First-principles data

r2SCAN+rVV10 run on α-quartz SiO2(0001), geminal silanol density 9.7 nm⁻², band of the antisymmetric deformation of CH3 bonded to Si (6 modes per cell) at the reacting site after the step O-H* + SiMe3(NMe2) → O-SiMe3* + HNMe2, 1.4 nm² supercell (remark: such values missed their lab check in r2SCAN+rVV10; the product may have lower forms) finished: mean harmonic wavenumber weighted by IR intensity = 1454 1/cm, harmonic frequency ω of the deuterated analog (D for H) = 1049 1/cm